Computed values

| formula | case | method | workfunction [eV] |
|---|---|---|---|
| LaScSe2 | (11-20) film, about 12 Å thick, orientation given in the ordered crystal's axes, with lutetium in place of the outermost lanthanum | PBEsol | 3.2 |